First-principles data

According to DFT-HSE06, Zr3Ga5 [Cmcm] (after r2SCAN structural relaxation, unit cell with b < a < c) has an average Fermi velocity of 5.43 ×10⁵ m/s.
At the r2SCAN+rVV10 level, the Al(110) surface carrying 26.7 adsorbed oxygen atoms per nm², with no termination before adsorption (0.90 nm² slab cell) (remark: a rebuilt layer, which a real surface needn't reach) shows a n_bb,broken per simulation cell of 60.
According to r2SCAN+rVV10, a gain peak (mostly the Si-H stretch of SiH bonded to three Si) in the infrared difference spectrum (after less before, reacting groups only, field normal to the surface, 20 cm-1 line width) of the step AsH3(g) → AsH2* + H* (at two bonded surface atoms (bare Si and bare Si)) on otherwise H-covered Si(110) (1.3 nm² cell) (remark: the product may have lower forms) has a vibrational frequency in the harmonic approximation of 2166 cm^-1.
At the PBEsol ΔSCF on r2SCAN+rVV10 geometries level, a C atom (bonded to 3 H and C; one of 2 alike) of intact adsorbed iPrOH on am-Al2O3 with a surface OH concentration of 7.2 per nm² (at a coverage of 0.90/nm²) (remark: not checked against measurements; one small patch, and a learned potential made the glass; the surface is metastable, as it has a lower form) shows a core-level C 1s binding-energy shift (relative to C bonded to 3 H and C in gaseous iPrOH) of 0.04 eV.
At the DFT-r2SCAN level, the H–H complex (H_i–H_i) in rutile TiO2 [P42/mnm] (charge +2, C1 symmetry, atom: one of the defect's two H, with 1 O as neighbours) (remark: the perfect host has unstable modes in r2SCAN) shows an on-site IFC along the stiffest principal axis (rest of the lattice fixed) of 42.6 eV/Å², a self-force constant along the middle principal axis with the rest of the lattice frozen of 4.06 eV/Å², an on-site force constant along the softest direction (all other atoms fixed) of 2.08 eV/Å² and an E_ZP(H) − E_ZP(D) in the harmonic approximation of 92 meV.
At the r2SCAN+rVV10 level, Ruddlesden-Popper Sr2TiO4 with 2 Pb for Sr in 4 formula units (lowest arrangement found, stress-free, space group P-1) (remark: not checked against measurements) shows a maximum oxygen offset with respect to its site in the ideal structure of 0.35 Å.
According to optB88-vdW//r2SCAN+rVV10, the reaction O-[C3H9Si]* + HfCl4 → O-HfCl3* + [C3H9Si]Cl at a full inhibitor layer of (dimethylamino)trimethylsilane (bound by SiMe3(NMe2) + H* → SiC3H9* + C2H7N; 3.9 per nm²) on amorphous Ta2O5 film surface with an areal OH density of 4.7/nm² (in-plane cell area 1.27 nm²) (remark: not checked against measurements; a higher saddle may lie on the way; one patch of a glass that a learned potential made; the slab has a lower form) has a transition-state energy relative to the separated reactants of 1.91 eV and an activation energy E_a referenced to the adsorbed state of 2.51 eV.
At the B2GP-PLYP-D3(BJ)//ωB97X-D3(BJ) level, the gas-phase dissociation Ru(Me-amd)(CO) → Ru(Me-amd) + CO (Me-amd: N,N'-dimethylacetamidinato) (remark: not checked against measurements; a ground state's spin is unsure) shows a bond dissociation energy at 0 K of 2.83 eV.
At the RPBE ΔSCF on r2SCAN+rVV10 geometries level, an O atom (bonded to 3 W of the surface; one of 2 alike) of reacted O2 (split into 2 × O (on W)) on adsorbate-free W (110) facet (at a coverage of 0.88/nm²) (remark: not checked against measurements; other products may be lower) shows an O 1s BE shift from O with 2 bonded H neighbors in H2O vapor (WF of the adsorbate-free surface added) of -4.63 eV.
At the r2SCAN ΔSCF level, a Ti atom (bonded to 6 N at 2.11 to 2.15 Å; 4.3 Å into the electrode from the electrode's outer plane) in a stack of TiN(001)/a-HfO2/TiN(001) MIM structure with 5.2 added oxygen atoms per nm² (remark: atoms' shifts narrowly missed their lab check; one small model of the interface; the stack has a lower, rebuilt form) shows a Ti 2p3/2 XPS peak position in binding energy (E_F = 0, calibrated to one measured peak) of 455.07 eV and a Ti 2p core-level shift (CLS) with respect to the mean line inside the electrode of 0.01 eV.
According to LAK ΔSCF on r2SCAN geometries, an In atom (neighbours O at 2.13, 2.13, 2.20 and 2.30 Å; H at 1.72 Å; nearest metal Zn at 3.19 Å; 1.72 Å from the defect) at interstitial H (charge -1; as H on metal; nearest metals In at 1.7 Å, Zn at 3.0 Å, Ga at 3.2 Å, Zn at 3.4 Å and Zn at 3.5 Å) in a-InGaZnO4 obtained at a quenching rate of 270 K ps⁻¹ (remark: not checked against measurements; a learned potential made the glass; usually not the lowest form at this charge; without the cell's charged background, about 0.2 eV higher per unit of positive charge) has a ΔE_B(In 3d) with respect to the pristine-film In average of -0.08 eV.
According to DFT-r2SCAN, the O-doped Σ7(111) twist grain boundary in fcc Cu (site of lowest segregation energy, one solute atom per 1.16 nm²) has a closest O-Cu separation at the solute atom of 1.99 Å, a Bader charge of solute O of -1.14 e and a Voronoi volume V_V of solute O of 8.3 Å^3.
According to r2SCAN+rVV10, Pt_4 cluster adsorbed on Mo(110) (minimum-energy configuration found, non-reacted with the surface) (remark: this method missed its lab check) has a binding energy per atom relative to isolated adatoms (positive = bound) of 0.15 eV, a single-atom removal energy, referenced to an isolated adatom on the surface of 0.27 eV, a per-atom energy with the bulk metal as zero of -0.71 eV, a per-atom atomisation energy of the adsorbed cluster into gas-phase atoms, leaving the clean slab of 6.82 eV and a ΔE of fission into supported clusters of size 2 and 2 of 0.46 eV.
At the r2SCAN+rVV10 level, butylamine adsorbed on amorphous SiO2 film surface with an areal OH density of 4.1/nm² (in-plane cell area 1.45 nm²) (remark: one patch of a glass that a learned potential made; the slab has a lower form) shows a shortest adsorbate–surface N–H distance (N of the adsorbate, H of the surface) of 1.41 Å, a shortest adsorbate–surface H–O distance (H of the adsorbate, O of the surface) of 2.00 Å and a net Bader charge on the adsorbed molecule of 0.15 e.
According to BEEF-vdW on rescaled rev-vdW-DF2 geometries, Ru in place of one Ni atom 0.5 Å below the Ni/Si-terminated NiSi(111) surface (axes b < a < c) (remark: the same calculation in rev-vdW-DF2 missed its lab check on pure metals) has a Ru-for-Ni substitutional energy E_subst (reference states: pure solid Ru, pure ferromagnetic solid Ni) of 0.28 eV and an energy of segregation from the corresponding site 4.0 Å deep to this site (negative if favorable) of 0.26 eV.
At the scalar-relativistic PBE0 level, a single gas-phase pair of neutral F and Zn atoms (lowest potential curve found, separated-atom asymptote set to zero) (remark: not checked against measurements) shows an energy relative to the separated atoms at R = 0.15 Å of 9156.6 eV, an energy relative to the separated atoms at R = 0.2 Å of 5201.5 eV, an energy relative to the separated atoms at R = 0.25 Å of 3275.5 eV, an energy relative to the separated atoms at R = 0.3 Å of 2211.1 eV, an energy relative to the separated atoms at R = 0.35 Å of 1491.0 eV and an energy relative to the separated atoms at R = 0.4 Å of 1022.0 eV.
According to detailed balance with unit sticking on RPBE//rev-vdW-DF2, adsorbed CH3Cl on ε-TaN(10-11) (N termination) (remark: the same calculation in rev-vdW-DF2 missed its lab check on binding energies) has a log10 k_des (s⁻¹) at 200 °C of 11.1, a log10 k_des (s⁻¹) at 300 °C of 11.8 and a log10 k_des (s⁻¹) at 400 °C of 12.2.
At the optB88-vdW//r2SCAN+rVV10 level, the reaction C4H12NOSi* + H2O → C4H13NOSi + OH* at a full inhibitor layer of bis(dimethylamino)dimethylsilane (bound by SiMe2(NMe2)2 + H* → SiC4H12N* + C2H7N; 2.3 per nm²) on hydroxylated monoclinic ZrO2(-111) with 4.5 bridging OH nm⁻² (in-plane cell area 1.33 nm²) (remark: r2SCAN+rVV10 missed its lab check on layers' densities and losses; a higher saddle may lie on the way) shows an activation energy E_a referenced to the adsorbed state of 1.50 eV and a transition-state energy relative to the separated reactants of 0.54 eV.
According to r2SCAN+rVV10, wurtzite AlN with Ca on 16.7% of the cation sites and Ti on 16.7% of the cation sites (stress-free, one quasi-random Al32Ca8Ti8N48 cell) has a density ρ of 3.323 g/cm^3, an effective polar phonon frequency perpendicular to the c axis of 579 cm^-1 and an effective polar phonon frequency along the c axis of 497 cm^-1.
At the r2SCAN+rVV10 level, tetragonal (P42/nmc) ZrO2 with Ba on 6.25% of the cation sites and compensating vacancies on 3.12% of the O sites (clamped to the polar phase's (111) plane at -2% biaxial strain, in its own lowest orientation, one quasi-random Zr30Ba2O62 cell) (remark: this method missed its lab check; the tetragonal cell is distorted, and is tetragonal only on average) shows a mean static dielectric constant at fixed strain of 34.9, a static κ normal to the film at fixed strain, fourfold axis about 55° off the film normal of 38.5, a lowest principal low-frequency permittivity at constant strain, electronic plus ionic of 23.3, an intermediate principal clamped static permittivity ε^S of 39.5 and a maximum principal value of the clamped static dielectric tensor (constant strain) of 41.8.
At the DFT-PBEsol level, P42/nmc tetragonal Hf0.5Zr0.5O2 containing 6.25% germanium on the metal sites (Hf15Zr15Ge2O64 SQS supercell, one configuration, matched to the polar phase's (001) plane at -3% biaxial strain, own lowest-energy orientation) (remark: not checked against measurements; the tetragonal cell is distorted, and is tetragonal only on average) shows an ε_∞ (mean) of 5.23.
At the PBEsol ΔSCF on HSE06+D3(BJ) geometries level, an N atom (bonded to 3 B at 1.44 Å; 1.8 Å into the h-BN from the interface) in a stack of h-BN on monolayer MoS2 (remark: atoms' shifts narrowly missed their lab check; one small model of the interface) shows a core-level N 1s binding-energy shift (relative to the mean line inside the h-BN) of -0.08 eV, an initial-state part of the N 1s shift (relative to the mean line inside the h-BN) of 0.01 eV and a final-state (screening) part of the N 1s shift (relative to the mean line inside the h-BN) of -0.09 eV.
At the PBEsol ΔSCF on HSE06 geometries level, a Hf atom (bonded to 6 O at 1.99 to 2.71 Å; 3.6 Å from the defect's centre; 0.7 Å into the amorphous HfO2 from the interface) at an O vacancy (charge +2; 4.1 Å into the amorphous HfO2 from the interface) in a stack of a-HfO2 on a-Al2O3 (remark: atoms' shifts narrowly missed their lab check; one small model of the interface; the frozen core made Hf's shifts 21% too large in test molecules) shows an E_B(Hf 4f, with defect) − E_B(Hf 4f, same atom without defect) of 0.74 eV, an initial-state component of the Hf 4f CLS vs. the same atom in the defect-free cell of 0.75 eV and a Hf 4f ΔBE, final-state part (with defect minus without, same atom) of -0.01 eV.
According to ωB97M-V/SMD//B3LYP-D4, the aqueous-phase reaction of Si(NH2)3(OSiH3) with H3PO4 to form Si(NH2)3(OP(O)(OH)2) and SiH3(OH) (undissociated solutes at 1 mol L⁻¹ in pure water, no explicit solvent molecules) (remark: checked against only a few measurements) has a change in Gibbs energy on reaction at 25 °C of -27.8 kJ mol⁻¹ and an electronic reaction energy of -39.9 kJ mol⁻¹.
At the CCSD(T)//ωB97X-D3(BJ) level, the reaction ZrI2(g) → ZrI(g) + I(g) (remark: not checked against measurements; a ground state's spin is unsure) shows a bond dissociation energy at 0 K of 3.96 eV.
According to transition-state theory on HSE06-D3(BJ)//r2SCAN+rVV10, the reaction O-H* + HfCl4 → O-HfCl3* + HCl at a full inhibitor layer of hexanethiol (bound by HexSH + OH* → C6H13S* + H2O; 4.2 per nm²), less one molecule per cell, on amorphous HfO2 film surface with an areal OH density of 6.7/nm² (at a gas pressure of 10 Pa, in a 1.19 nm² simulation cell) (remark: not checked against measurements; one patch of a glass that a learned potential made; the separated products may be too high; with estimated vibrations) has an Arrhenius activation energy for desorption of the gaseous product at 250 °C of 0.18 eV and a 250 °C desorption rate constant of the gaseous product, as log10(k/s⁻¹) of 12.5.
According to DFT (LDA), rutile TiO2 with 1 Be for Ti and 2 Sb for Ti in 8 formula units (lowest arrangement found, stress-free, space group P1, the ideal rutile cell's axes a ≤ b) (remark: not checked against measurements; the rutile cell is partly reconstructed; undoped rutile TiO2 comes out much too soft; includes local shifts around the defects) has an average Ti polar off-centering along a of 0.065 Å, a polar displacement parallel to b averaged over titanium sites of 0.044 Å and an average polar displacement of Ti along c of 0.059 Å.
According to optB88-vdW//rev-vdW-DF2, the reaction SiCH3* + H* → CH4* + Si* on Si-terminated MnP-type RhSi(011) (axes b < a < c) (remark: not checked against measurements) has a reaction energy at infinite separation of the adsorbed species of 0.07 eV.
At the scalar-relativistic MP2 level, a single gas-phase pair of neutral Al and Re atoms (lowest-energy state found, zero impact parameter, as a function of c.m. collision energy) (remark: not checked against measurements; lacks spin-orbit coupling, which matters here) shows an internuclear separation at closest approach for E = 1 eV of 1.941 Å, an internuclear separation at closest approach for E = 3 eV of 1.788 Å, an internuclear separation at closest approach for E = 10 eV of 1.561 Å, an internuclear separation at closest approach for E = 30 eV of 1.314 Å and an internuclear separation at closest approach for E = 100 eV of 1.032 Å.
At the rev-vdW-DF2 level, Ru(CH2CHCHCH2)(CO)2(ads) → Ru(CH2CHCHCH2)(CO)(ads) + CO(ads) on Ru(0001) (remark: this method missed its lab check) shows an activation energy (E_a) relative to the adsorbed reactant state of 0.34 eV.
According to ωB97X-D3(BJ), gaseous HfCl3(OSiH3)⁺ (doublet, cation of: trichloro(siloxo)hafnium) has a distance from the hafnium centre to a ligand chlorine atom of 2.294 Å, an interatomic distance d(Hf-O) of 2.030 Å, a min ∠Cl-Hf-Cl of 112 deg, a largest chlorine–hafnium–chlorine bond angle of 113 deg and a θ(Cl–Hf–O) of 106 deg.
According to r2SCAN+rVV10, a neutral Ge atom on Ga's site in H-passivated GaN(0001) (2×2) surface with N adatoms (in-plane supercell area 1.05 nm²) (remark: the polar slab has an unscreened field) has a mean length of the Ge atom's bonds to the host (in the top atomic layer (a covered site)) of 1.85 Å, a mean length of the Ge atom's bonds to the host (in the top atomic layer (a site that bears an adatom)) of 2.06 Å, a mean distance from Ge in the third atomic layer to its bonded host neighbours of 1.87 Å and a mean length of the Ge atom's bonds to the host (in the fifth atomic layer) of 1.87 Å.